Within r²SCAN, ordered ScIn₀.₅Ga₀.₅O₃ (Cm) (Cm-type order, 57% pairs of dissimilar atoms) (remark: doubtful: it includes the strain energy of another functional's geometry) is found to have an energy difference ΔE with respect to the Cm arrangement having 29% dissimilar-atom pairs of -23.71 meV/atom.